compound; symmetry; system; method; remark; computed energy band gap [eV]; lab value
Sc3AlC; No. 194; same cell size and shape as Sc3AlO; rev-vdW-DF2; -; 0.0; -
TiTa2; I4/mmm; on the lattice of TiV2; WC; -; 0.0; -
Sr2PI; P-3m1; on the lattice of Ba2PI; HSE; -; 2.1; -
AlSiP; P3m1; -4.5% biaxial strain in the (0001) plane; HSE; -; 1.0; -
FrAgO2; Cmcm; -; PBEsol+U; -; 1.1; -
KICl2; C2/c; -; rMS-RPBEl; -; 2.7; -
LiCu2BiS4; No. 121; +1.5% (001) biaxial strain; r2SCAN+SOC; -; 0.0; -
Sc5AlN6; No. 47; -; TPSSh; -; 0.8; -
HgZnPb2Bi4; No. 82; -; r2SCAN+SOC; -; 0.0; -
TiGeO4; No. 51; 2:2 superlattice; HSE; -; 3.7; -
Ti2WCu6; P6/mmm; -; HSE; -; 0.0; -
LaZnPO; R-3m; -3% uniaxial strain along [11-20]; HSE03; -; 1.7; unstrained LaZnPO (P4/nmm): band gap 1.5 eV (approximate)
Mg4SSe2Te; P-4m2; -0.8% uniaxial strain along [110]; r2SCAN+rVV10; -; 2.5; -
Hg2Zn3S5; R3m; +2% uniaxial strain along [11-20]; PBE0; -; 2.2; -
MnRh2Ga; No. 225; -; optPBE-vdW; -; 0.0; -
CaPb2Br5Cl; No. 8; -; r2SCAN50; -; 6.6; -
Ca2Pd3Au; R-3m; -; vdW-DF-C09; -; 0.0; -
ScIn3Se4Te2; No. 8; -; HSE06+D3(BJ); -; 0.5; -
vacancy-ordered double perovskite Cs2SnBr6; No. 225; -; r²SCAN; -; 1.8; -
Mg2ZnCdPt2O8; No. 44; -; HSE; -; 2.7; -
TaVPt2Al2; No. 115; -; HSE; -; 0.7; -
Y3In3ZrTe8; No. 166; -; r²SCAN; -; 0.0; -
TaC; No. 63; -; HSE; -; 0.0; -
RhCd2; No. 123; -; AM05; -; 0.0; -
Ca3AuAl3Ge2; No. 189; -; SOGGA; -; 0.0; -
K2Li4BiSb; No. 25; uniaxial strain ∥ [001]: -2.25%, transverse dimensions constant; GLLB-SC; -; 1.9; -
Mg2Ni3Si Laves phase; -; -; SG4; -; 0.0; -
Ba2HfMnO6; No. 225; -; HISS; not the ground state; 3.9; -
AuZn2AlTe4; No. 121; same cell size and shape as AgZn2AlTe4; HSE; -; 1.5; -
Ca4AsSe2Cl; No. 139; -; HSE; -; 2.3; -
ZnAl2O4 spinel; -; -; DFT-LDA; -; 4.0; -
MgCd3Se4; Cm; -; HSE; -; 2.0; -